Calculated properties

* Nb6VCr (No. 139): r2SCAN width of the energy range where the principal components of Re ε differ in sign 0.00 eV, average interband dielectric loss factor ε″ over the 800–2500 nm band 66
* RhAu2Zn4 (I4/mmm): r2SCAN width of the energy range where the principal components of Re ε differ in sign 0.00 eV, average interband dielectric loss factor ε″ over the 800–2500 nm band 30
* BaAg2Sn2 (No. 129): r2SCAN width of the energy range where the principal components of Re ε differ in sign 0.00 eV, average interband dielectric loss factor ε″ over the 800–2500 nm band 24
* Sc3Mg4Al (Immm): r2SCAN width of the energy range where the principal components of Re ε differ in sign 0.00 eV, average interband dielectric loss factor ε″ over the 800–2500 nm band 40
* SrPd2GaAl (No. 129): r2SCAN width of the energy range where the principal components of Re ε differ in sign 0.00 eV, average interband dielectric loss factor ε″ over the 800–2500 nm band 44
* La2AuZn4Al3 (No. 115): r2SCAN width of the energy range where the principal components of Re ε differ in sign 0.00 eV, average interband dielectric loss factor ε″ over the 800–2500 nm band 31
* Y2Cu3Zn4Al (No. 115): r2SCAN width of the energy range where the principal components of Re ε differ in sign 0.00 eV, average interband dielectric loss factor ε″ over the 800–2500 nm band 37
* CaMgGa (Pnma): r2SCAN width of the energy range where the principal components of Re ε differ in sign 0.00 eV, average interband dielectric loss factor ε″ over the 800–2500 nm band 30